DFT results

Calculations on H_i defect in amorphous In-Ga-Sn oxide, cation ratio In:Ga:Sn = 1:1:1 (n = 12 electron-trap sites, E$_{F}$ = E$_{CBM}$) with DD-PBE0 (remark: a learned potential made the glass; not checked against measurements) yield a sites stable in the +1 charge state, as a share of all sites of 92 % and a sites stable in the -1 charge state, as a share of all sites of 8 %.
Calculations on a V_O filled by one H in amorphous Sn-Zn-O, Sn:Zn = 2:1 (n = 6 electron-trap sites, E$_{F}$ = E$_{CBM}$) with DFT-HSE06 (remark: a learned potential made the glass; not checked against measurements) yield a sites stable in the +1 charge state, as a share of all sites of 100 %.
Calculations on H at an interstitial site in amorphous In-Sb oxide (In:Sb = 5:1 at. ratio) (n = 12 electron-trap sites, E$_{F}$ = E$_{CBM}$) with DD-PBE0 (remark: a learned potential made the glass; not checked against measurements) yield a sites stable in the +1 charge state, as a share of all sites of 100 %.